DFT results

With r2SCAN+rVV10, we obtain for KTcO3 (space group Pm-3m) a magnetization M of 0.00 μB/atom. Calculations on tetragonal FeNiBe2 (space group P4/mmm) with r²SCAN yield a magnetization M of 0.53 μB/atom. Calculations on hexagonal Zr6AsS4 (space group P-62m) with r²SCAN yield a magnetization M of 0.00 μB/atom. With r²SCAN, we obtain for perovskite SrVO3 a magnetization M of 0.20 μB/atom. Calculations on tetragonal Nb2Ru4CdSn (space group I41/amd) with r2SCAN+rVV10 yield a magnetization M of 0.00 μB/atom. With r²SCAN, we obtain for LiBe2GaO4 (space group I-42m) a magnetization M of 0.00 μB/atom. Calculations on orthorhombic LaNb2B6 (space group Immm) with r²SCAN yield a magnetization M of 0.00 μB/atom. With r²SCAN, we obtain for LiAl2NbN4 (space group Pmn21) a magnetization M of 0.00 μB/atom. With HSE06, we obtain for InSiAsO6 (space group P-31c) a magnetization M of 0.00 μB/atom. Calculations on rhombohedral SrPb2CdO6 (space group R3) with r²SCAN yield a magnetization M of 0.00 μB/atom. With r²SCAN, we obtain for tetragonal Mn2BiTe (space group I4/mmm) a magnetization M of 0.00 μB/atom. Calculations on monoclinic Tl2VO3 (space group P21/m) with r2SCAN+U (remark: the magnetic order is undecided) yield a magnetization M of 0.17 μB/atom.